First-principles data

Crystal & Case & Theory & Remark & Result \\
\hline
underdense amorphous InGaZnO₄ of density 4.75 g/cm³ & O atom (bonded to 3 In and 1 Zn at 2.08 to 2.27 Å), pristine structure from quench run 3 & LAK on r2SCAN geometries & such values missed their lab check; a learned potential made the glass & ¹⁷O QCC (C_Q) 1.73 MHz \\
amorphous SiO2 with 4.1 OH per nm² & reaction O-H* + Hf(NEtMe)4 → O-Hf(NEtMe)3* + HNEtMe (first ligand exchange), 1.45 nm² cell & transition-state theory on r2SCAN+rVV10 & this method missed its lab check on barriers; a barrierless path may exist; a lower path may exist; one patch of a glass that a learned potential made & log10(k/s⁻¹) from the adsorbed state at 100 °C 11.3; log10(k/s⁻¹) from the adsorbed state at 200 °C 11.6; log10(k/s⁻¹) from the adsorbed state at 300 °C 11.8; log10(k/s⁻¹) from the adsorbed state at 400 °C 11.9 \\